r²SCAN+rVV10 gives the Al(C) defect in Y₂CN₂O₂ (P6₃/mmc, no. 194) (1 out of 6) a substitutional energy of 3.76 eV. r²SCAN+D3(BJ) gives Nb substituting for Mo (next to 2 S, 3 Se and 1 Te) in Mo4S2Se5Te (Pm) (1 in 16) a substitutional energy of -0.73 eV. DFT (PBEsol) predicts that the Ta(Zr) defect (13-fold site) in In₂CoZr₆ (P-62m, no. 189) (1 out of 18) has a substitutional energy of 0.93 eV. r2SCAN meta-GGA predicts that the Cd(Ag) defect in Ag₂CaSe₂ (P-3m1, no. 164) (1 out of 12) has a substitutional energy of 0.64 eV. AM05 gives Pb substituting for Ta (site 2 of 2) in Ta5Nb3C8 (P4/mmm) (1 in 10) (remark: doubtful: it includes the strain energy of another functional's geometry) a substitutional energy of 7.91 eV. DFT-LDA gives F substituting for O in GeCu2O4 (C2/c) (1 in 16) (remark: doubtful: it includes the strain energy of another functional's geometry) a substitutional energy of -0.65 eV. r2SCAN meta-GGA predicts that the Na(Sr) defect in Ag₂SrS₂ (Fddd, no. 70) (1 out of 6) has a substitutional energy of 3.54 eV. HSE06 hybrid DFT predicts that Sr substituting for U in UWB4 (Cmmm) (1 in 4) (remark: doubtful: it includes the strain energy of another functional's geometry) has a substitutional energy of 2.72 eV. r²SCAN+rVV10 gives the Ag(Cu) defect in CuFr₂F₆ (Fm-3m, no. 225) (1 out of 4) (remark: doubtful: the cells may differ in a second way, such as a distortion that only some of them made, so their differences needn't come from the stated change) a substitutional energy of 1.43 eV. MACE-MPA-0 (machine-learned potential) gives Ni substituting for Mn in MnCo2Al (Fm-3m) (1 in 8) a substitutional energy of 0.80 eV. DFT (PBEsol) predicts that the Y(Zr) defect in IrTiZr (C2/m, no. 12) (1 out of 12) (remark: doubtful: it relaxed to a cell whose proportions differ from the given one's by over 8%) has a substitutional energy of 0.46 eV. r2SCAN meta-GGA gives the In(Ag) defect in Al₃CuAg (P-3m1, no. 164) (1 out of 8) a substitutional energy of 1.68 eV. PET-OMat-S (machine-learned potential) gives the Li(Mg) defect in ZnPd₈Mg₂ (Cmmm, no. 65) (1 out of 6) a substitutional energy of 0.92 eV. DFT (PBEsol) predicts that the P(S) defect in SnHgCu₂S₂Se₂ (C2, no. 5) (1 out of 8) has a substitutional energy of 0.86 eV. r2SCAN meta-GGA predicts that the Pd(Pt) defect (next to 6 Bi) in Bi₃Pt₂Te (P-3, no. 147) (1 out of 12) has a substitutional energy of 0.31 eV. DFT-LDA gives S substituting for O (site 1 of 2) in MgBi2O6 (P42/mnm) (1 in 24) (remark: doubtful: it includes the strain energy of another functional's geometry) a substitutional energy of 3.14 eV.